Simulation summary

Ba3PuO6 (P2_1/c, No. 14) / r²SCAN+U / nearest neighbours (Pu–O): 2.05 Å / nearest neighbours (Ba–O): 2.61 Å
Ti6Ir5Ge (C2/m, No. 12) / DFT-r2SCAN / net moment: 0.00 μB per atom
Mg3Rh3Bi (R-3m, No. 166) / DFT-r2SCAN / absorption of a small sphere in water (400 to 700 nm): 23 μm²/μm³ / absorption of a small sphere in water (700 to 1350 nm): 4.9 μm²/μm³
Rb3ScNb2O8 (P-3m1, No. 164) / DFT-r2SCAN / volume: 17.6 Å³ per atom
TaNi14Si (P4/mmm, No. 123) / DFT-r2SCAN / net moment: 0.38 μB per atom
La3Mg2Sb3O14 (R-3m, No. 166) / DFT-HSE06 / calculated least direct gap: 4.64 eV / calculated band gap with spin-orbit coupling: 4.57 eV / calculated least direct gap with spin-orbit coupling: 4.57 eV
Na3HF2 (Immm, No. 71) / DFT-r2SCAN / energy of formation: -2.06 eV per atom
Ti2Mn2Ir2AlSi (P-4m2, No. 115) / DFT-r2SCAN / magnetisation: 0.11 T / spin polarisation at Fermi level: -77 %
LaY4 (Cmmm, No. 65) / DFT-r2SCAN / calculated band gap: 0.00 eV
PrPd2Si2 (I4/mmm, No. 139) / DFT-r2SCAN / interband ε2 (3 eV): 7.7 / interband ε2 (5 eV): 7.6
Ru2Ga3 (I4/mmm) / DFT-r2SCAN / shear modulus: 74.5 GPa / Young's modulus: 198 GPa / Poisson ratio: 0.33 / density: 9.91 g/cm³ / hydrostatic bulk modulus: 192 GPa / universal anisotropy index: 0.11
Y3Pd7Si4 (C2/m) / DFT-r2SCAN / absorption of a small sphere in water (400 to 700 nm): 18 μm²/μm³ / absorption of a small sphere in water (700 to 1350 nm): 6.2 μm²/μm³
SmCuSn (P6_3/mmc, No. 194) / DFT-r2SCAN / colour CIELAB (L*): 71 / colour CIELAB (a*): 6 / colour CIELAB (b*): 11 / colour CIELAB (C*): 13
Na3LiNp2N6 (C2/m, No. 12) / DFT-r2SCAN / hole mass (at 8° from the normal to the bc plane): 1.4 m_e / hole mass (along b): 2.1 m_e / hole mass (at 8° from c): 4.3 m_e
CsRb2HgH5 (I4/mcm) / DFT-r2SCAN / electron mass (in the ab plane): 0.68 m_e / electron mass (along c): 0.51 m_e
Ba2Rh2Ga3 (P21/c) / DFT-r2SCAN / states at the Fermi level: 0.62 per eV per atom